| formula | case | functional | remark | Bader partial charge on the reacting O atom in the transition-state structure [e] | Bader partial charge on the reacting H atom in the transition-state structure [e] | Bader partial charge on the reacting W atom in the transition-state structure [e] | Bader partial charge on the reacting F atom in the transition-state structure [e] |
|---|---|---|---|---|---|---|---|
| amorphous Al2O3 with 7.2 OH per nm² | reaction O-H* + WF6 → O-WF5* + HF at a full inhibitor layer of acetic acid (bound by AcOH + OH* → C2H3O2* + H2O; 5.4 per nm²), less one molecule per cell,, 1.11 nm² cell | r2SCAN+rVV10 | one patch of a glass that a learned potential made; the reference layer relaxed to a lower form; the slab has a lower form | -1.46 | 0.68 | 3.40 | -0.73 |